{"compound": "ion-pair production in the gas phase (e + AlCl3(AsH3) → AlCl2(AsH3)⁺ + Cl⁻ + e)", "method": "B2GP-PLYP-D3(BJ)//ωB97X-D3(BJ)", "remark": "not checked against measurements", "thermochemical threshold energy at 0 K [eV]": 7.91}
{"compound": "SiI2 adsorbed on Si-terminated C49-TiSi2(021) (axes a < c < b)", "method": "detailed balance with unit sticking on r2SCAN+rVV10//rev-vdW-DF2", "remark": "the same calculation in rev-vdW-DF2 missed its lab check on binding energies; an adsorbate has partly split; some starts fell apart, so it may be short-lived", "log10 of the desorption rate constant in s⁻¹ (200 °C)": -9.4, "log10 of the desorption rate constant in s⁻¹ (300 °C)": -4.8, "log10 of the desorption rate constant in s⁻¹ (400 °C)": -1.6}